First-principles data

formula  space group  theory  calculated min. direct gap [eV]
trigonal Be$_2$HgS$_3$  P3m1, no. 156  HSE06@PBE  2.160